First-principles data

| compound | space group | case | functional | remark | result |
|---|---|---|---|---|---|
| monoclinic Cr4As3 | Cm | (20-1)-oriented surface, a half-occupied layer of Cr termination above As | r2SCAN meta-GGA | - | work function 4.37 eV |
| monoclinic Cu2CdGeSe3S | Cm | substitutional N impurity at the S site (NS) | r2SCAN with HSE06 band edges | - | (-1/0) acceptor level above the valence band 0.04 eV; (-1/0) acceptor level below the conduction band 0.98 eV |
| alpha′-Ag3In | - | (100)-oriented surface, 2 Ag termination above AgIn | r2SCAN meta-GGA | - | work function 4.09 eV |
| triclinic RuP3O9 | P-1 | neutral O-site vacancy (VO), Wyckoff 2i, x = 0.33, y = 0.88, z = 0.07, oxygen-rich growth | r2SCAN meta-GGA | - | unrelaxed formation energy E_f 4.57 eV; total magnetic moment change ΔM 0.0 μ_B |
| cubic Cs2PtH6 | Fm-3m | (331)-oriented surface, 2 H termination above Cs | r2SCAN meta-GGA | - | γ_surf 0.17 J/m² |
| Sr13Al6Si8O | C2/m | (100) surface, ending in 2 Sr over Sr | r2SCAN meta-GGA | - | work function 2.29 eV |
| tetragonal Zn2SnSe4 | I-4 | substitutional Mn impurity at the Sn site (MnSn) | r2SCAN+rVV10 with HSE06 band edges | - | number of unpaired electrons in the +1 charge state 2; number of unpaired electrons in the 0 charge state 3; number of unpaired electrons in the -1 charge state 4; number of unpaired electrons in the -2 charge state 5 |
| tetragonal ordered Mg0.25Cd0.25Zn0.5Se | I-42m | substitutional Al impurity at the Mg site (AlMg) | r2SCAN+rVV10 with HSE06 band edges | - | (0/+1) donor level above the valence band 2.40 eV; (0/+1) donor level below the conduction band 0.03 eV |
| theta-Al2O3 | C2/m | interstitial Li, in the growth that favours it most | r2SCAN with HSE06 band edges | further charges may be stable | E_form at the VBM (q = +1) -1.71 eV |
| ZrSe1.875S1.125 | P21/m | random-alloy phase | r2SCAN+rVV10 | - | atomic volume 23.0 Å^3/atom |
| tetragonal Ca4GeP4 | P42/nmc | Ge self-interstitial (Ge_i), in the growth regime where the defect forms most readily | r2SCAN with HSE06 band edges | further charges may be stable | energy of defect formation with the Fermi level at the gap centre 1.68 eV |
| MnP-type NiSi | Pnma | dilute As solute | r2SCAN meta-GGA | it replaces Si; with a chemical potential of -0.31 eV for the replaced atom | solution energy relative to the elemental solute 0.43 eV |